crystal & space group & case & theory & net spin moment of the cell [μB] & largest spin moment on one atom [μB] \\
\hline
ScVO4 & P2/c & neutral vanadium vacancy, 48-atom cell & mBEEF & 5 & 1.174 \\
ferroelectric orthorhombic ZrO2 & - & Sb incorporated on the Zr sublattice, 1 in 16 & GGA-PBEsol & 1 & 0.184 \\
orthorhombic V2O5 & Pmmn & Re incorporated on the vanadium sublattice, 1 in 8 & r2SCAN+D3(BJ) & 2 & 0.587 \\
SrCO3 & Imm2 & B incorporated on the C sublattice, 1 in 8 & MS0 & 1 & 0.505 \\